Simulation summary

HSE06-D3(BJ)//r2SCAN+rVV10 gives the reaction N-H* + N-Zr(NMe2)3* → (N)2Zr(NMe2)2* + HNMe2 (later ligand exchange; following N-H* + Zr(NMe2)4 → N-Zr(NMe2)3* + HNMe2; the grafted Zr is bonded to one NH and one NH2 of the surface) on β-Si$_{3}$N$_{4}$(0001) slab with 6.0 NH$_{2}$ and 6.0 NH surface sites per nm² (A$_{cell}$ = 1.50 nm²) (remark: r2SCAN+rVV10 missed its lab check on barriers; may be largely strain) an activation barrier of 0.70 eV, a reverse barrier (from the adsorbed products) of 0.69 eV and an overall barrier (largest rise from any state to a later one, desorption included) of 0.70 eV.
HSE06 on r2SCAN geometries predicts that an O atom (bonded to 3 In; 2.58 Å from the defect) at an O vacancy holding two H (charge 0; as two H on metals; the missing O was bonded to 4 In; nearest metals In at 1.9 Å, In at 2.1 Å, In at 2.4 Å, In at 2.6 Å and In at 3.4 Å) in a-InZnO (In:Zn = 2:1) (remark: such values missed their lab check; a learned potential made the glass) has a quadrupole coupling C_Q of ¹⁷O of 4.88 MHz.
HSE06 gives the Au$_\text{i}$ defect in ordered AlSb$_{0.5}$As$_{0.5}$ in P$\bar{4}$m2, #115 (ordered alloy) (remark: a lower state may be missing; a further charge may be stable; this method missed its lab check) a highest stable charge of 1 e and a lowest stable charge of -1 e.
r2SCAN ΔSCF on r2SCAN+rVV10 geometries gives a surface O atom (bonded to H and Al, and to Mo of the adsorbate; 0.5 Å below the adsorbate-free surface's top heavy atom) beside intact adsorbed MoCl5 on amorphous Al$_{2}$O$_{3}$ surface with OH at an areal density of 7.2 nm⁻² (areal coverage of 0.90 per square nanometer) (remark: its lab check passed, but had no case like this; one small patch, and a learned potential made the glass; the surface is metastable, as it has a lower form) a core-level O 1s binding energy (from the vacuum level of the adsorbate-free surface, calibrated to one measured line) of 537.34 eV, a core-level O 1s binding-energy shift (relative to the substrate's own line) of 1.31 eV, an initial-state part of the O 1s shift (relative to the substrate's own line) of 1.43 eV and a final-state (screening) part of the O 1s shift (relative to the substrate's own line) of -0.12 eV.
PBEsol on HSE06 geometries predicts that Al on Zr's site next to N on O's site in HfZrO4 in Pc (polar orthorhombic phase, Hf and Zr in alternate (001) planes, charge +1, spin 1/2, on the O site with 1 Hf and 2 Zr at a mean 2.11 Å, about C1 symmetry, nucleus: Zr with 7 O at 2.09 to 2.31 Å, 3.13 Å from the atom with the most spin) (remark: the isotropic part is numerically unsure by about 3 MHz; the isotropic part lacks core polarization) has an isotropic ⁹¹Zr hyperfine coupling a of -18.3 MHz.
rev-vdW-DF2 predicts that *AlCl3 → *AlCl2 + *Cl over Rh(100) (remark: this method puts whole depositions too far uphill) has a reaction energy (each species adsorbed separately) of -0.44 eV.
HSE06 gives the Fe$_\text{i}$ defect in LiNbO3-type TaLiO$_{3}$ (remark: a lower state may be missing; the guest may have taken a host atom's site; this method missed its lab check on levels) an emission width at 300 K (hole capture at charge +2) of 0.69 eV.
rev-vdW-DF2 predicts that the reaction Mo((CH3)3CN)2Cl2* → Mo((CH3)3CN)2Cl* + Cl* on Mo(110) precovered with 3.4 C2H5 per nm² (slab cell with a surface area of 1.75 nm²) (remark: this method missed its lab check on clean surfaces' barriers; the saddle has no imaginary mode on a rigid slab) has an energy of the transition state relative to the gas-phase reactant of -3.90 eV.
HSE06 + transition-state theory with r2SCAN prefactors predicts that H interstitial in amorphous Ga-Zn-O (Ga:Zn = 2:1) (averaged over samples) (remark: a learned potential made the glass; the activation energy is too high, to judge by measurements) has a log10 of the defect's diffusivity in cm²/s (at 100 °C, Fermi level at the conduction band minimum, with trapping at charge -1) of -18.6.
rev-vdW-DF2 predicts that the H adatom on Ni/Si-terminated NiSi(111) at an initial I coverage of 5.2 nm⁻² (slab cell with a surface area of 1.16 nm²) (remark: this method missed its lab check on clean surfaces) has a formation energy (against H2(g)) of -0.11 eV and a change in adsorption energy from the clean surface (positive if weaker) of 0.49 eV.
TASK gives C_O-H complex near the a-Al$_{2}$O$_{3}$/a-InGaZn$_{4}$O$_{7}$ interface (6.6 Å from interface 1 on the amorphous InGaZn$_{4}$O$_{7}$ side) (remark: one site in one model; shallow levels aren't counted; the passivant doesn't stay bonded at the defect; includes a wider rearrangement of the stack; its depth differs with its charge) a stable charge with the Fermi level at the VBM of amorphous InGaZn4O7 of 7 e and a stable charge with the Fermi level at the CBM of amorphous InGaZn4O7 of -1 e.
r²SCAN predicts that the recoil ejection of O from the surface of amino-functionalized m-HfO$_{2}$(001) with bridging NH$_{2}$ at 3.8 per nm² and bridging OH at 3.8 per nm² (T = 0 K, cell area A = 1.06 nm², outward recoil ⊥ surface, O bound to 3 substrate Hf atoms, height −2.63 Å relative to the topmost atom) (remark: not checked against measurements) has a frozen-atom removal energy (to take neutral O far away with every atom frozen) of 9.88 eV.
LAK on r2SCAN geometries gives an O atom (bonded to 1 In, 1 Ga and 1 Zn; 3.14 Å from the defect) at an O vacancy with one H 2.4 Å away (charge -1; as H on metal; the missing O was bonded to 2 In, 1 Ga and 1 Zn; the metals nearest to the vacant site are In at 1.7 Å, Ga at 1.9 Å, Zn at 2.3 Å, In at 2.6 Å and Zn at 3.4 Å) in amorphous 1:3:6 indium-gallium-zinc oxide (remark: such values missed their lab check; a learned potential made the glass; it may ionize in a larger cell; metals trap two of the electrons, and in HSE06 such forms are almost never as stable as charge +1) a quadrupole coupling C_Q of ¹⁷O of 5.78 MHz.
r2SCAN on HSE06 geometries gives the Ta$_\text{i}$ defect in zinc-blende GaAs in F$\bar{4}$3m, #216 (charge +2, spin 3/2, about Td symmetry, nucleus: Ga with 4 As at 2.37 to 2.54 Å and 1 Ta at 2.68 Å, 2.68 Å from the atom with the most spin, mean of 4 alike) (remark: the isotropic part lacks core polarization; in a test radical the isotropic part was over 25% off the all-electron value) an isotropic ⁶⁹Ga hyperfine coupling a of -23.9 MHz and an axial ⁶⁹Ga hyperfine coupling b (A∥ = a + 2b) of 3.04 MHz.
rev-vdW-DF2 predicts that an ordered monolayer of the amine C18H39N (R-NH2 → RNH2*, R = octadecyl) on bare rutile SnO2(110) (3.11 molecules per nm², 2 per cell) (remark: this kind of calculation missed its lab check; sensitive to the slab's thickness) has a monolayer thickness (from the uncoated surface's top atom to the molecules', not counting H) of 12.8 Å.
rev-vdW-DF2//r2SCAN+rVV10 gives Si(100)-(2×1) with one NH$_{2}$ and one H on each dimer (NH$_{2}$ all on the same side of the row) and adsorbed XeF$_{2}$ (molecular adsorbate, areal density 0.85 nm⁻²) (remark: not checked against measurements; at best metastable, as a reacted form is lower in r2SCAN+rVV10) an adsorption energy (negative if bound) of -0.28 eV.